* LiYPb [F4̄3m, cubic]: HSE06 with spin-orbit coupling overall weight of one spin axis in the CB-edge spin texture with the HSE06 hybrid functional 33 %, direct–fundamental bandgap difference ΔE_g in HSE06 with SOC 0.00 eV, ΔE_valley (VBM, HSE06) 0.000 meV
* Cd₃IBr₅ [P31m, trigonal]: HSE06 with spin-orbit coupling overall weight of one spin axis in the CB-edge spin texture with the HSE06 hybrid functional 50 %, direct–fundamental bandgap difference ΔE_g in HSE06 with SOC 0.18 eV, ΔE_valley (VBM, HSE06) 0.000 meV
* AuScHCl [Cmc2₁, orthorhombic]: HSE06 with spin-orbit coupling overall weight of one spin axis in the CB-edge spin texture with the HSE06 hybrid functional 62 %, ΔE_valley (VBM, HSE06) 0.000 meV, direct–fundamental bandgap difference ΔE_g in HSE06 with SOC 0.27 eV